Simulation summary

Within DFT (r2SCAN), Vac_{N}⁰ (next to 1 Cr, 3 Ti and 2 V) in monoclinic Ti4VCrN6 (C2/m, No. 12) (24-atom host supercell) is found to have a mean outward NN displacement Δr around the defect of 0.047 Å and a largest displacement magnitude among host-lattice atoms of 0.086 Å.